1. lithium platinum oxide (LiPtO₂) in C2/m, no. 12: r2SCAN largest site-resolved magnetic moment 0.27 μB, magnetisation μ_0M 0.00 T, energy change from FM to the most stable non-FM ordering -100 meV per magnetic atom
2. K₄SbTe₇ in P4̄m2, no. 115: r2SCAN+rVV10 largest site-resolved magnetic moment 0.06 μB, magnetisation μ_0M 0.00 T, absolute spin polarisation at the Fermi level 2 %